1. Si(111), with one H on each top Si atom, etch step (*Si)SiBr3 + H2O(g) → *SiH + SiBr3(OH)(g) (H2O breaking the last Si-Si back bond), 1.15 nm² cell: HSE06-D3(BJ)//r2SCAN+rVV10 (remark: its k-points omit Γ, so the gap may be too wide) position of the slab's lowest empty electronic level after the step and loss of any gaseous product (vacuum level set to zero) -3.42 eV
2. a-SiO$_2$ surface with OH coverage of 4.1 nm⁻², etch step (*O)SiF3 + CH3F(g) → *OCH3 + SiF4(g) (CH3F breaking the last Si-O back bond; once the site has reacted with 2 HF), initial d(Si-F) = 1.56, 1.57, 1.57 Å and d(Si-O) = 1.60 Å at the reacting Si, 1.60 Å bond broken, cell area 1.45 nm²: HSE06-D3(BJ)//r2SCAN+rVV10 (remark: one patch of a glass that a learned potential made; one site of one small amorphous model; the surface is metastable, as it has a lower form) position of the slab's lowest empty electronic level after the step and loss of any gaseous product (vacuum level set to zero) -1.34 eV